Simulation summary

Crystal; System; Method; Remark; Molybdenum 3d5/2 electron binding energy below the Fermi level after calibration against a single experimental peak [eV]; Mo 3d5/2 binding energy shift relative to the substrate peak [eV]
clean Mo(110); "surface Mo atom (bonded to 10 Mo, and to Cl of the adsorbate; level with the adsorbate-free surface's top heavy atom; one of 3 alike) beside reacted HCl (split into Cl (on Mo) and H (on Mo)), coverage 0.89 per nm²"; PBEsol ΔSCF on r²SCAN+rVV10 geometries; other products may be lower; 227.73; -0.16